Computed values

| crystal | symmetry | theory | formation energy [eV per atom] |
|---|---|---|---|
| LaRu₄Sb₁₂ | Im-3, no. 204 | r2SCAN+D4 | -0.4 |